| compound | system | theory | result |
|---|---|---|---|
| cation–anion co-doped tetragonal ZrO2 (P42/nmc) with Y on 6.25% of cation sites and H on 3.12% of anion sites | stress-free, one quasi-random Zr30Y2O62H2 cell | r2SCAN+rVV10 | ⟨Z*⟩ of Y 3.95 e; ⟨Z*⟩ of Zr 5.42 e; ⟨Z*⟩ of O -2.72 e; ⟨Z*⟩ of H -0.97 e |
| HfO2:Y,W (12.5 and 6.25 cat%, respectively) in the monoclinic P21/c phase | stress-free, one quasi-random Hf26Y4W2O64 cell | r2SCAN+rVV10 | ⟨Z*⟩ of Y 3.97 e; ⟨Z*⟩ of Hf 5.17 e; ⟨Z*⟩ of W 6.65 e; ⟨Z*⟩ of O -2.56 e |